Q: What does LDA give for KNaTl$_{2}$Cl$_{8}$ (space group I$\bar{4}$) (remark: doubtful: it includes the strain energy of another functional's geometry)?
A: The mixing energy relative to KTlCl$_{4}$ and NaTlCl$_{4}$ in the I41/a structure is 6.860 meV per atom.